First-principles data

PBE0-D3(BJ)//ωB97X-D3(BJ) gives the gas-phase dissociative ionization e⁻ + Sn(hmds)(OH) → Sn(OH) + hmds⁺ (rearranged) + 2 e⁻ (hmds: bis(trimethylsilyl)amido) (remark: not checked against measurements) a reaction threshold energy from thermochemistry at 0 K of 9.03 eV. r2SCAN-D4/SMD//B3LYP-D4 gives the formation of AsH3 and AlBrCl2(H2O) from HBr and AlCl2(AsH2)(H2O) in aqueous solution (non-ionized species at 1 mol·L⁻¹ in pure water, solvent not modeled explicitly) (remark: checked against only a few measurements) a ΔG<sub>rxn</sub> at 25 °C of -105.9 kJ mol⁻¹. DFT-r2SCAN predicts that an ordered alloy formed by replacing 1 out of every 16 Cu atoms with Os in Cu (space group Fm-3m, no. 225) (neutral Cu<sub>15</sub>Os cell with Im-3m symmetry, [110] tension, lateral contraction and shears free to relax) (remark: run without spin, though a magnetic state lies lower at the highest stress) has a volume change at 1% tensile strain of 0.3 %, a volume change at 2.5% tensile strain of 0.7 %, a volume change at 5% tensile strain of 1.1 %, a volume change at 6.2% tensile strain of 1.2 %, a volume change at 6.7% tensile strain of 1.3 % and a volume change at 7.5% tensile strain of 1.3 %. ωB97M-V without VV10//ωB97X-D3(BJ) gives gaseous Pt(C2Me2)(CO)2 (name: (2-butyne)dicarbonylplatinum) a net dipole moment of 1.64 D. RPBE on r2SCAN geometries predicts that vacancy-assisted Fe migration in HfB<sub>2</sub> (space group P6/mmm, no. 191) (on the Hf sublattice, in a pair with one Hf vacancy) (remark: not checked against measurements; an upper bound; activation energies built on it missed their lab check) has a migration energy in the (001) plane of 4.78 eV and a highest transition-state energy among the impurity hops, referenced to the ground-state impurity–vacancy complex of 1.98 eV. r2SCAN + harmonic transition-state theory gives a Si DB backed by three Si atoms near the Si(001)/Al<sub>2</sub>O<sub>3</sub> interface (0.5 Å into the Si from interface 2, the lower (001) face of Si against Al2O3, total charge 0, reaction: Si-H + H2O → Si-OH + H2) (remark: one path at one site in one model; the reactants have a lower arrangement; only H's modes are counted; no tunnelling; not checked against measurements) a forward H/D kinetic isotope effect at 125 °C of 4.2 and a forward H/D kinetic isotope effect at 400 °C of 2.5. r2SCAN on HSE06 geometries predicts that B on Mg's site next to a vacancy of O in MgO (space group Fm-3m) (charge 0, spin 1/2, about Cs symmetry, nucleus: O with 5 Mg at 1.98 to 2.06 Å, 2.75 Å from the atom with the most spin) has a C<sub>Q</sub>(¹⁷O) of 1.21 MHz and a ∫(ρ↑ − ρ↓) dV over the atom's Voronoi cell of 0.020 electrons. DFT-r2SCAN predicts that interstitial H near the interface of nitrided SiO2 on Si0.75Ge0.25(110) strained to Si (9.5 Å deep in Si<sub>0.75</sub>Ge<sub>0.25</sub> from interface 1, bonded to 2 Si in the +1 charge state and to 1 Si in the -1 state) (remark: one site in one model; a metastable level in HSE06; the same calculation in HSE06 missed its lab check) has an E<sub>t</sub> − E<sub>v</sub> (+1/0), Si<sub>0.75</sub>Ge<sub>0.25</sub> of 0.43 eV and an E<sub>t</sub> − E<sub>v</sub> (0/-1), Si<sub>0.75</sub>Ge<sub>0.25</sub> of 0.17 eV.